Calculated properties

At the RPBE//rev-vdW-DF2 level, the reaction CH3OH* → CH2OH* + H* on Ru(0001) precovered with 5.9 O per nm² (1.02 nm² cell) (remark: the barrier may be too high, as the path starts above the reactants' lowest state) shows an E<sub>TS</sub> − E<sub>IS</sub>, with the adsorbed reactant as initial state of 1.22 eV, a transition-state energy relative to the separately adsorbed products of 0.50 eV and a coverage-induced shift of the transition-state energy from its clean-surface value, both relative to the gas phase of 0.15 eV.
According to optB88-vdW//rev-vdW-DF2, the H-loss step CH<sub>3</sub>CCHCCH<sub>2</sub>* → CH<sub>3</sub>CCHCCH* + H* on the ScSi(010) slab (Sc/Si-terminated, bulk cell edges c < a < b) (remark: the same calculation in rev-vdW-DF2 missed its lab check) has an E<sub>TS</sub> − E<sub>IS</sub>, with the adsorbed reactant as initial state of 0.87 eV.
According to RPBE//rev-vdW-DF2, Al(N(CH<sub>3</sub>)<sub>2</sub>)(C<sub>2</sub>H<sub>5</sub>)<sub>2</sub>* → Al(C<sub>2</sub>H<sub>5</sub>)<sub>2</sub>* + N(CH<sub>3</sub>)<sub>2</sub>* on the Al-terminated D0_23-ZrAl<sub>3</sub>(110) surface (remark: a stray imaginary mode, so a lower structure may lie near; a reactant or product has no intact minimum; further bonds break past the saddle) has an E<sub>TS</sub> − E<sub>IS</sub>, with the adsorbed reactant as initial state of 0.49 eV and an energy of the activated complex relative to the reactant in the gas phase of -0.13 eV.
At the optB88-vdW//rev-vdW-DF2 level, the elementary step N<sub>2</sub>O* → NO* + N* on Cl-covered Mo(110) with 8.9 preadsorbed Cl atoms per nm² (supercell area of 1.12 nm²) (remark: the same calculation in rev-vdW-DF2 missed its lab check on clean surfaces' barriers; the layer rearranges into a higher form than its reference, and a lower one may exist; an adsorbed state may be short-lived) shows an E<sub>TS</sub> − E<sub>IS</sub>, with the adsorbed reactant as initial state of 0.39 eV.
According to RPBE//rev-vdW-DF2, the reaction Rh(EtCp)(chd)* → Rh(cyclo[CH2CHCHCHCHCH])(EtCp)* + H* on Rh(211) precovered with 11.2 H per nm² (1.78 nm² cell, chd: 1,3-cyclohexadiene) (remark: the barrier may be far too high, as the path may not begin at the reactant's lowest pose; only an estimate, as no saddle converged; further bonds break past the saddle; the reactant is unbound in this method, so this means little) has an E<sub>TS</sub> − E<sub>IS</sub>, with the adsorbed reactant as initial state of 1.10 eV.
According to RPBE//rev-vdW-DF2, the reaction Cu(Cp)* → Cu* + (Cp)* on Al/Cu-terminated η2-CuAl(001) (axes b < c < a) has an E<sub>TS</sub> − E<sub>IS</sub>, with the adsorbed reactant as initial state of 0.64 eV.
At the RPBE//rev-vdW-DF2 level, *Hf(NH<sub>3</sub>)Cl<sub>3</sub> → *Hf(NH<sub>2</sub>)Cl<sub>3</sub> + *H on the Hf/N-terminated HfN(100) facet (remark: the barrier may be too low, as DFT didn't follow the whole path) shows an E<sub>TS</sub> − E<sub>IS</sub>, with the adsorbed reactant as initial state of 0.29 eV.
According to RPBE//rev-vdW-DF2, the elementary step H<sub>2</sub>* → 2 H* on the Si-terminated (110) surface of Mo<sub>3</sub>Si bearing 8.9 preadsorbed Si per nm² (supercell area of 1.35 nm²) (remark: DFT didn't follow the whole path) has an E<sub>TS</sub> − E<sub>IS</sub>, with the adsorbed reactant as initial state of 0.52 eV, a transition-state energy relative to the separately adsorbed products of 1.22 eV and an energy of the activated complex relative to the reactant in the gas phase of 0.54 eV.
According to RPBE//rev-vdW-DF2, cyclo[CH<sub>2</sub>CH<sub>2</sub>CH<sub>2</sub>CH<sub>2</sub>CH<sub>2</sub>CH<sub>2</sub>]_ads → cyclo[CH<sub>2</sub>CH<sub>2</sub>CH<sub>2</sub>CH<sub>2</sub>CH<sub>2</sub>CH]_ads + H_ads at the platinum (111) surface (remark: the reactant is unbound in this method, so this means little) has an E<sub>TS</sub> − E<sub>IS</sub>, with the adsorbed reactant as initial state of 0.92 eV.
According to optB88-vdW//rev-vdW-DF2, the reaction H2* → 2 H* on Si-terminated MnP-type RhSi(011) (axes b < a < c) precovered with 15.2 H per nm² (supercell area of 1.58 nm²) (remark: the same calculation in rev-vdW-DF2 missed its lab check on clean surfaces' barriers) has an E<sub>TS</sub> − E<sub>IS</sub>, with the adsorbed reactant as initial state of 0.45 eV, a transition-state energy relative to the separately adsorbed products of 0.13 eV and a coverage-induced shift of the transition-state energy from its clean-surface value, both relative to the gas phase of 0.12 eV.
At the r²SCAN+rVV10//rev-vdW-DF2 level, the reaction Ru(Me-amd)2(CO)* → Ru(Me-amd)(CO)* + Me-amd* on Al/Ru-terminated RuAl(110) (Me-amd: N,N'-dimethylacetamidinate) (remark: the same calculation in rev-vdW-DF2 missed its lab check; the slab's lower magnetic state isn't used) shows an E<sub>TS</sub> − E<sub>IS</sub>, with the adsorbed reactant as initial state of 0.74 eV.
At the optB88-vdW//rev-vdW-DF2 level, the reaction Ir(C2H4)2(acac)* → Ir(CH3C(O)CC(CH3)O)(C2H4)2* + H* on Ir(211) precovered with 1.6 acac per nm² (1.82 nm² cell, acac: acetylacetonate) (remark: the same calculation in rev-vdW-DF2 missed its lab check on clean surfaces' barriers; the layer has a lower arrangement that the search missed; the layer rearranges into a higher form than its reference, and a lower one may exist; the search may have missed a lower arrangement of the layer) shows an E<sub>TS</sub> − E<sub>IS</sub>, with the adsorbed reactant as initial state of 1.09 eV, an energy of the activated complex relative to the reactant in the gas phase of -1.51 eV and a coverage-induced shift of the transition-state energy from its clean-surface value, both relative to the gas phase of 0.79 eV.
According to optB88-vdW//rev-vdW-DF2, the dissociation of BH<sub>2</sub>N(C(CH<sub>3</sub>)(NCH<sub>3</sub>))(CH<sub>3</sub>)* into BHN(C(CH<sub>3</sub>)(NCH<sub>3</sub>))(CH<sub>3</sub>)* and H* on Ni(111) (remark: the same calculation in rev-vdW-DF2 missed its lab check; a lower, chelated state may have been missed) has an E<sub>TS</sub> − E<sub>IS</sub>, with the adsorbed reactant as initial state of 0.24 eV.
At the r²SCAN+rVV10//rev-vdW-DF2 level, the surface reaction WOCl<sub>4</sub>_ad → WCl<sub>4</sub>_ad + O_ad on Si-terminated WSi<sub>2</sub>(112) (tetragonal phase) in the presence of 5.6 coadsorbed I per nm² (supercell area of 1.24 nm²) (remark: the same calculation in rev-vdW-DF2 missed its lab check on clean surfaces' barriers; the surface itself rearranges; the layer rearranges into a higher form than its reference, and a lower one may exist; the layer has a lower arrangement that the search missed; the barrier may be too high, as the path starts above the reactants' lowest state; may include a further rebuilding of the surface) shows an E<sub>TS</sub> − E<sub>IS</sub>, with the adsorbed reactant as initial state of 1.41 eV.
At the rev-vdW-DF2 level, bond scission in CH<sub>3</sub>N(CH)CHC(CH<sub>2</sub>)O* to give CH<sub>3</sub>NCHC(CH<sub>2</sub>)O* and CH* on NiSi(010) with a mixed Ni–Si termination (axis convention b < a < c) (remark: this method missed its lab check) shows an E<sub>TS</sub> − E<sub>IS</sub>, with the adsorbed reactant as initial state of 1.17 eV.
At the r²SCAN+rVV10//rev-vdW-DF2 level, SiHCl<sub>3</sub>* ⟶ SiCl<sub>3</sub>* + H* on a 15.8 nm⁻² Si-precovered, Si-terminated PtSi(011) surface (b < a < c) (supercell area of 1.58 nm²) (remark: the same calculation in rev-vdW-DF2 missed its lab check on clean surfaces' barriers; the saddle has no imaginary mode on a rigid slab; the search may have missed a lower arrangement of the layer) shows an E<sub>TS</sub> − E<sub>IS</sub>, with the adsorbed reactant as initial state of 0.66 eV and an energy of the activated complex relative to the reactant in the gas phase of 0.22 eV.
According to rev-vdW-DF2, *SiH<sub>2</sub>Cl → *SiHCl + *H on the Si/Ti-terminated Ti<sub>5</sub>Si<sub>3</sub>(0001) facet (remark: this method missed its lab check; the program warned about an electronic state) has an E<sub>TS</sub> − E<sub>IS</sub>, with the adsorbed reactant as initial state of 0.37 eV.
According to RPBE//rev-vdW-DF2, MoNBr<sub>2</sub>* → MoBr<sub>2</sub>* + N* on the Mo/N-terminated β-Mo<sub>2</sub>N(001) surface (remark: a lower path, on which other bonds change too, may exist; a much lower path may exist) has an E<sub>TS</sub> − E<sub>IS</sub>, with the adsorbed reactant as initial state of 1.57 eV.
At the optB88-vdW//rev-vdW-DF2 level, the dissociation of adsorbed HCN into adsorbed CN and H on Al/Co-terminated CoAl(110) with 14.3 preadsorbed Al atoms per nm² (supercell area of 0.91 nm²) (remark: the same calculation in rev-vdW-DF2 missed its lab check on clean surfaces' barriers) shows an E<sub>TS</sub> − E<sub>IS</sub>, with the adsorbed reactant as initial state of 1.53 eV, a transition-state energy relative to the separately adsorbed products of 1.57 eV, an energy of the activated complex relative to the reactant in the gas phase of -0.26 eV and a coverage-induced shift of the transition-state energy from its clean-surface value, both relative to the gas phase of 0.91 eV.
According to optB88-vdW//rev-vdW-DF2, the surface reaction CH<sub>3</sub>CH<sub>2</sub>CH<sub>2</sub>CH<sub>3</sub>(a) → CH<sub>3</sub>CH<sub>2</sub>CH<sub>2</sub>CH<sub>2</sub>(a) + H(a) on the Si termination of HfSi(210) (unit cell axes b < c < a) (remark: the same calculation in rev-vdW-DF2 missed its lab check) has an E<sub>TS</sub> − E<sub>IS</sub>, with the adsorbed reactant as initial state of 1.09 eV and an energy of the activated complex relative to the reactant in the gas phase of 0.47 eV.
At the rev-vdW-DF2 level, the reaction AlH2(iPr-amd)* → AlH(iPr-amd)* + H* on Al-terminated Ni2Al3(10-11) (iPr-amd: N,N'-diisopropylacetamidinate) (remark: this method missed its lab check) shows an E<sub>TS</sub> − E<sub>IS</sub>, with the adsorbed reactant as initial state of 0.47 eV and an energy of the activated complex relative to the reactant in the gas phase of -1.66 eV.
According to r²SCAN+rVV10//rev-vdW-DF2, the surface reaction NiCl<sub>2</sub>_ad → NiCl_ad + Cl_ad on Si-terminated NiSi<sub>2</sub>(111) in the presence of 7.8 coadsorbed H per nm² (supercell area of 1.15 nm²) (remark: the same calculation in rev-vdW-DF2 missed its lab check on clean surfaces' barriers; the layer rearranges into a higher form than its reference, and a lower one may exist; it may split as it lands) has an E<sub>TS</sub> − E<sub>IS</sub>, with the adsorbed reactant as initial state of 0.26 eV.
At the rev-vdW-DF2 level, the reaction OH* → H* + O* on Al/Rh-terminated RhAl(110) precovered with 8.9 O per nm² (1.01 nm² cell) (remark: this method missed its lab check on clean surfaces' barriers; the surface itself rearranges; the barrier may be too high, as the path starts above the reactants' lowest state; the layer rearranges into a higher form than its reference, and a lower one may exist; may include a further rebuilding of the surface) shows an E<sub>TS</sub> − E<sub>IS</sub>, with the adsorbed reactant as initial state of 1.60 eV.
At the r²SCAN+rVV10//rev-vdW-DF2 level, the reaction Si2Cl6* → 2 SiCl3* on Mo/Si-terminated tetragonal MoSi2(110) (remark: the same calculation in rev-vdW-DF2 missed its lab check; the barrier may be too low, as DFT didn't follow the whole path; it probably has a faster way to split) shows an E<sub>TS</sub> − E<sub>IS</sub>, with the adsorbed reactant as initial state of 0.37 eV and an energy of the activated complex relative to the reactant in the gas phase of -1.60 eV.